Compound	Symmetry	Method	Remark	ΔH_f [eV per atom]	expt.
chalcopyrite CdGeP2	I-42d	r2SCAN+SOC	doubtful: it includes the strain energy of another functional's geometry	-0.17	formation enthalpy -0.252 eV/atom
RbKLiBi	P21/m	r2SCAN	-	-0.55	-
NaZnAs	P4/nmm, #129	PET-OMat-S (machine-learned potential)	-	-0.41	-
Ge₂Sn	P4/nmm, #129	MACE-MPA-0 (machine-learned potential)	-	0.23	-
PbAl₂ZrO₆	P3̄m1, #164	LDA	doubtful: it includes the strain energy of another functional's geometry	-2.84	-
BiInTe₂	R3̄m, #166	BEEF-vdW	-	-0.28	-
Hf3BC3	P4/mmm	HSE06	-	-0.85	-
CsAgPbF₆	P312, #149	HSE06	-	-2.07	-
W₂CuPd₃	Pmm2, #25	r2SCAN+SOC	-	0.09	-
Pb₄Ge₂S₃Se₃	C2/m, #12	MACE-MPA-0 (machine-learned potential)	-	-0.41	-
PdZnF₄	I4̄, #82	HSE06	doubtful: it includes the strain energy of another functional's geometry	-1.87	-
PbSi₅C₆	P31m, #157	PET-MAD-S 1.6 (machine-learned potential)	-	0.04	-